Simulation summary

With r²SCAN, we obtain for selenium replacing oxygen (SeO) in sapphire (Al$_{2}$O$_{3}$) (remark: this charge state isn't settled) a Se local moment for q = +5 (PAW sphere) of 0.43 μB and a Se local moment for q = +1 (PAW sphere) of 0.45 μB.